{"formula": "AgCuPd3Sb", "sg": "Pmma", "case": "(2,2) superlattice", "xc": "DFT-r2SCAN", "density ρ [g/cm^3]": 10.73, "average distance from each atom to its closest neighbor [Å]": 2.712, "a-axis lattice constant [Å]": 12.25, "b lattice parameter [Å]": 3.756, "c lattice constant [Å]": 8.239, "average bond length from Ag to its 12 closest atoms [Å]": 2.854}
{"formula": "S2Se5Sn4Te", "sg": "P3m1", "xc": "r2SCAN+D3(BJ)", "volume per atom [Å3/atom]": 26.2}
{"formula": "InNb2O8Sc", "sg": "P2", "case": "(1,1) superlattice", "xc": "DFT-PBEsol", "ΔEf [eV per atom]": -2.66}
{"formula": "Cu2GeSe2Te", "sg": "Cmc21", "xc": "PET-OMat-S (machine-learned potential)", "Hill-averaged shear modulus GH [GPa]": 22.77, "E_VRH [GPa]": 60.07, "maximum zone-centre phonon frequency ω_max of the modelled cell [1/cm]": 245.8, "νH": 0.319, "longitudinal wave speed cL in a polycrystal [km s⁻¹]": 3.905, "shear sound speed (polycrystalline) [km s⁻¹]": 2.012}